First-principles data

With hybrid DFT (HSE06), we obtain for CaZrN$_2$ (R-3m, #166) a calculated lowest direct bandgap of 2.159 eV. Calculations on InGaAl3As5 (Imm2, no. 44) (at the lattice parameters of InGaAl3P5) with hybrid DFT (HSE06) yield a calculated lowest direct bandgap of 1.894 eV. Calculations on In4PAs3 (P3m1) with hybrid DFT (HSE06) yield a calculated lowest direct bandgap of 0.597 eV. With AM05, we obtain for Cs$_2$SeCl$_4$Br$_2$ (I4/mmm, #139) (biaxially strained by +3% in the (001) plane) a calculated lowest direct bandgap of 2.474 eV. Calculations on Ge5Si3 (P-43m) with HSE03 yield a calculated lowest direct bandgap of 0.923 eV. With hybrid DFT (HSE06), we obtain for Mo3S5Te (P31m) a calculated lowest direct bandgap of 1.345 eV. Calculations on Sc$_2$Si$_2$O$_7$ (scandium disilicate) (P2$_1$/c, #14) (keeping the Y$_2$Si$_2$O$_7$ lattice) with hybrid DFT (HSE06) yield a calculated lowest direct bandgap of 6.151 eV. Calculations on Pb$_3$SeO$_4$I$_2$ (Amm2, #38) with CAM-B3LYP yield a calculated lowest direct bandgap of 5.224 eV. With DFT (r2SCAN), we obtain for BaCdH2O2At2 (Cm) a calculated lowest direct bandgap of 2.510 eV. With hybrid DFT (HSE06), we obtain for LiNbOsPb (F-43m) a calculated lowest direct bandgap of 1.817 eV and a directionally averaged hole effective mass (harmonic mean) of 0.438 mₑ. With DD-RSH-CAM, we obtain for Rb2MgH4 (I4/mmm) (on the lattice of Cs2MgH4) a calculated lowest direct bandgap of 5.872 eV. With WC, we obtain for TiSi$_3$C$_4$ (P3m1, #156) a calculated lowest direct bandgap of 1.312 eV. Calculations on In$_2$BNP$_2$ (Cm, #8) (-2.25% uniaxial deformation along [001]) with HISS yield a calculated lowest direct bandgap of 1.253 eV, a strain energy per atom of 3.739 meV atom⁻¹ and a uniaxial stress (tension positive) of -3.133 GPa. With DFT-LDA, we obtain for Ga$_5$AlN$_6$ (Cmmm, #65) (biaxially strained by -1% in the (001) plane) a calculated lowest direct bandgap of 1.369 eV. Calculations on CuAu-ordered Ga$_{0.5}$Al$_{0.5}$N (P-4m2, #115) with hybrid DFT (HSE06) yield a calculated lowest direct bandgap of 4.174 eV. Calculations on NaIn$_2$GaI$_4$ (P2/m, #10) (+0.75% uniaxial deformation along [001]) with hybrid DFT (HSE06) yield a calculated lowest direct bandgap of 1.920 eV.